First-principles data

When orthorhombic CoNi2RhAl4 (space group Imma, #74) is calculated with DFT (LDA), the computed energy band gap is 0.00 eV.

When tetragonal In5SbAs4 (space group I-4m2, #119) is calculated with DFT-PBEsol, the computed energy band gap is 0.00 eV.

When W2MoSi6 (space group C2/m) (+1.5% biaxial strain in the (001) plane) is calculated with DFT-PBEsol, the computed energy band gap is 0.00 eV.

We ran HSEsol on orthorhombic Sc2InAlN4 (space group Cmmm, #65) and found that its computed energy band gap is 2.01 eV.

When orthorhombic Pb2LaTaO6 (space group Pmm2, #25) is calculated with r2SCAN+rVV10, the computed energy band gap is 2.10 eV.

We ran GFN1-xTB (tight binding) on W2MoReS8 (space group P3m1) (-1.2% uniaxial strain along [11-20]) and found that its computed energy band gap is 0.00 eV.

We ran DFT-HSE06 on cubic GeTiO3 and found that its computed energy band gap is 3.17 eV.

We ran WC on tetragonal La2PbGeO6 (space group P4/mmm, #123) and found that its computed energy band gap is 0.00 eV.

We ran AM05 on an atomically thin sheet of WMoS4 and found that its computed energy band gap is 1.82 eV.

When orthorhombic GeSi2O6 (space group C222, #21) (-2.25% biaxial strain in the (001) plane, other dimensions held) is calculated with DFT-r2SCAN, the computed energy band gap is 5.42 eV.

We ran BLYP+D3(BJ) on theta-Al2O3 (space group C2/m) (+1.6% uniaxial strain along [010], other dimensions held) and found that its computed energy band gap is 4.94 eV. As measured, unstrained Al2O3 (θ, C2/m) has a band gap of 7.4 eV.

We ran HSE06@PBE on cubic BaSrHf2O6 (space group Fm-3m, #225) (-1.2% biaxial strain in the (001) plane) and found that its computed energy band gap is 5.44 eV.

When a sheet of Sn4Te3Se (on the lattice of Ge4Te3Se) is calculated with DFT (LDA), the computed energy band gap is 0.00 eV.

We ran HSEsol on orthorhombic HfSnZr2O6S2 (space group Fmm2, #42) and found that its computed energy band gap is 3.06 eV.

We ran PBE0@PBE on TaNbO5 (space group Pmc21) (-2.25% biaxial strain in the (001) plane, other dimensions held) (remark: doubtful: a control may not isolate what it is meant to, or may not be quite as described) and found that its computed energy band gap is 5.42 eV.

When trigonal LaLuAl2O6 (space group P-3m1, #164) is calculated with HSE06@PBE, the computed energy band gap is 5.07 eV.